DFT results

compound & space group & functional & result \\
\hline
Tl2BaO4 & Fd-3m & DFT-r2SCAN & energy above hull 56 meV/atom; cohesive energy 3.90 eV/atom; density 8.22 g/cm³; formation energy with spin-orbit coupling -1.360 eV/atom \\
Fe2InO4 & C2/m & r2SCAN+U & field gradient Vzz (Fe) 10.1 ×10²¹ V/m²; field gradient's asymmetry (Fe) 0.12; field gradient Vzz (In) 9.23 ×10²¹ V/m²; field gradient's asymmetry (In) 0.01; quadrupole coupling size (In) 172 MHz; highest NQR line (In) 28.7 MHz \\